## carbon on the oxygen site with added hydrogen near the interface of a-SiO2 on a-InGaZnO4, 1.7 Å into the amorphous InGaZnO4 from interface 1
hybrid DFT (HSE06) results
remark: one site in one model; a metastable level; the passivant doesn't stay bonded at the defect; includes a wider rearrangement of the stack; an unsure charge correction; this method missed its lab check
+4/+3 CTL referenced to the VBM of amorphous InGaZnO4: 1.66 eV